| Crystal | Space group | Theory | Remark | Density of states within about 0.4 eV of the Fermi energy [states/eV per atom] | Maximum phonon frequency at Γ (simulation cell) [cm-1] | max. atomic spin moment m$_{s}$ [Bohr magnetons] |
|---|---|---|---|---|---|---|
| Mn$_{3}$NiAs | P$\bar{4}$m2 | DFT-PBEsol | doubtful | 0.902 | 306.4 | 2.811 |